Simulation summary

According to r2SCAN, an O atom (bonded to 1 In, 1 Ga and 1 Zn; 3.42 Å from the defect) at interstitial H (charge -1; as a hydroxyl; nearest metals Zn at 2.2 Å, Zn at 2.3 Å, Ga at 2.4 Å, In at 2.7 Å and In at 3.0 Å) in am-InGaZnO4 (remark: such values missed their lab check; a learned potential made the glass; it may ionize in a larger cell; metals trap two of the electrons, and in HSE06 such forms are almost never as stable as charge +1; includes a lasting rearrangement of the glass) has a ¹⁷O C_Q of 4.18 MHz and a quadrupolar asymmetry parameter ηQ of 0.84. At the r2SCAN level, an O atom (bonded to 1 In, 2 Ga and 1 Zn; to 1 In and 2 Ga without the defect; 3.43 Å from the defect) at interstitial H (charge -1; as H on metal; nearest metals Ga at 1.6 Å, In at 2.7 Å, Zn at 2.8 Å, In at 3.1 Å and Ga at 3.5 Å) in amorphous In-Ga-Zn-O (In:Ga:Zn = 2:2:1) (remark: such values missed their lab check; a learned potential made the glass; usually not the lowest form at this charge; includes a lasting rearrangement of the glass) shows a ¹⁷O C_Q of 3.07 MHz and a quadrupolar asymmetry parameter ηQ of 0.30.